DFT results

| Formula | Symmetry | Theory | Remark | ΔH_f [eV per atom] |
|---|---|---|---|---|
| TiSnS2Se2 | P2/m, no. 10 | PET-OMAD-S (machine-learned potential) | doubtful: it includes the strain energy of another functional's geometry | -0.8 |